Computed values

| Formula | Functional | Result |
|---|---|---|
| CHCCHCC adsorbed on Al-terminated NiAl(100) | rev-vdW-DF2 | nearest surface Al distance from adsorbate C 2.05 Å; maximum C-C bond length within the adsorbate 1.45 Å; C–H bond length in the adsorbate 1.10 Å |
| CH2CCHNH adsorbed on the Al/Cu-terminated (101) surface of θ-CuAl2 | rev-vdW-DF2 | nearest surface Al distance from adsorbate C 2.02 Å; nearest surface Cu distance from adsorbate C 2.03 Å; nearest surface Al distance from adsorbate N 1.88 Å; r_max(C–H), adsorbate-internal bonds 1.11 Å; maximum C-C bond length within the adsorbate 1.52 Å; C–N bond length in the adsorbate 1.35 Å |